DFT results

- initially bare TiN(100), then modified (added O: 2.8 per nm²), recoil ejection of TiO from the surface, kick along the outward normal to the group TiO as a whole, which has 5 Ti-N bonds to the surface and whose Ti lies 1.65 Å below the highest atom, 0.71 nm² cell at 0 K: r2SCAN molecular dynamics (remark: not checked against measurements) estimated outward kinetic energy E_k retained by TiO after ejection by a recoil of 7.482 eV 0.03 eV, estimated outward kinetic energy E_k retained by TiO after ejection by a recoil of 7.894 eV 0.38 eV, estimated outward kinetic energy E_k retained by TiO after ejection by a recoil of 10.69 eV 3.11 eV